Calculated properties

Formula  Symmetry  System  Theory  Result
Al2NP(11-20) surface  P3m1, #156  5.2-Å-thick slab  DFT-HSE06  calculated bandgap energy 2.30 eV
CoNiAl2  Pmm2  -  PET-OMat-S (machine-learned potential)  lowest Γ-point phonon frequency excluding acoustic modes (imaginary reported as negative) 121.5 cm^-1
In3GaSe3S  P3m1  neutral Ga vacancy, 32-atom cell  PBE+D4  calculated ε(lowest unoccupied) − ε(highest occupied) 0.000 eV
ordered W0.5Mo0.5Se1.5Te0.5  P3m1, #156  -  DFT-PBE  calculated largest gap near EF 0.638 eV; calculated ε(lowest unoccupied) − ε(highest occupied) 0.638 eV